compound & symmetry & system & functional & computed E$_g$ [eV] \\
\hline
trigonal Hf$_2$Se & P$\bar{3}$m1, no. 164 & - & r2SCAN & 0.00 \\
triclinic KHCO$_3$ & P1, no. 1 & - & HSE06 & 7.02 \\
monoclinic Cs$_2$SbO$_2$(AsO$_4$) & P2$_1$/m, no. 11 & - & HSE06 & 4.57 \\
orthorhombic Mg$_2$TaN$_3$ & Immm, no. 71 & - & HSE06 & 1.28 \\
scheelite-type AgReO$_4$ & - & - & r2SCAN+rVV10 & 2.27 \\
half-Heusler LiZnSb & - & - & HSE06 & 1.42 \\
K2Te2 & P-62m & start: r²SCAN & GW (G0W0 from r2SCAN) & 2.00 \\
tetragonal MgInGaSe$_4$ & I$\bar{4}$, no. 82 & - & DD-r2SCANH with spin-orbit coupling & 2.84 \\
monoclinic SnGeI$_4$ & P2/c, no. 13 & - & HSE06+D3 & 2.25 \\
hexagonal SrBe$_3$O$_4$ & P$\bar{6}$2c, no. 190 & - & HSE06 & 5.72 \\
Rb2AgBiBr6 & I4/m & - & r2SCAN+rVV10 & 2.03 \\
KSrNi2P2 & P-3m1 & - & r2SCAN & 0.00 \\
monoclinic KTlWO$_4$ & C2/c, no. 15 & - & HSE06 & 4.89 \\
CsKAu2 & P-6m2 & - & r2SCAN+rVV10 & 0.00 \\
monoclinic K$_2$CN$_2$ & P2$_1$, no. 4 & - & HSE06 & 4.35 \\
trigonal BaCd$_2$Sb$_2$ & P$\bar{3}$m1, no. 164 & - & QSGW & 0.66 \\